Calculated properties

hexagonal InN, Si at the In position (Si_In) / HSE / closest silicon–nitrogen distance, charge state +1: 1.81 Å / Si off-site displacement, q = +1: 0.01 Å
orthorhombic Ta3N5, Si in an interstitial position (Si_i) / DD-RSH-CAM / closest silicon–nitrogen distance, charge state +4: 1.70 Å
wurtzite AlN (space group P63mc), Si on N's site / HSE / closest silicon–nitrogen distance, charge state +5: 1.79 Å / Si off-site displacement, q = +5: 1.52 Å / closest silicon–nitrogen distance, charge state +2: 1.89 Å / Si off-site displacement, q = +2: 0.57 Å / closest silicon–aluminum distance, charge state +1: 2.26 Å / Si off-site displacement, q = +1: 0.16 Å
YAl3N4 (space group Cm), Si on Y's site, an ordered alloy / HSE / closest silicon–nitrogen distance, charge state +1: 1.75 Å / Si off-site displacement, q = +1: 0.04 Å